Calculated properties

Hf3STe3Se2 (space group P1) by r2SCAN+D3(BJ) -> min. optical phonon freq. at Γ (imag. as negative) 57.81 1/cm
RhPtMo₂ (space group Pmm2, #25) by SevenNet-0 (machine-learned potential) -> min. optical phonon freq. at Γ (imag. as negative) 63.72 1/cm